DFT results

When the reaction H* + H* → H2(g) (recombinative desorption) at neighbouring atoms of two dimers in one row (Ge-H and Ge-H) on strained Ge(001)-2x1:H (−1.5% in-plane, negative for compression) (2.48 nm² supercell) is calculated with r2SCAN+rVV10, the E_ZPE(TS) − E_ZPE(initial state) is -0.07 eV and the ΔE_ZPE of the reaction, with the products at infinite separation is -0.14 eV. We ran r2SCAN+rVV10 on the reaction O-Fe(C5H5)* + HCOOH → O-Fe(O2CH)* + CpH (co-reactant's ligand exchange; following O-H* + FeCp2 → O-Fe(C5H5)* + CpH; the grafted Fe is bonded to one O and one OH of the surface) on hydroxylated (101) surface of α-cristobalite SiO2, 4.9 OH nm⁻², all single silanols (1.63 nm² supercell) and found that its zero-point energy correction to the activation energy from the adsorbed state is -0.14 eV, its change in the transition-state energy on including ZPE, versus separated reactants is -0.10 eV, its change in the pre-reaction adsorption energy on including ZPE is 0.04 eV and its zero-point vibrational energy (ZPVE) correction to the reaction energy between separated reactants and separated products is -0.03 eV.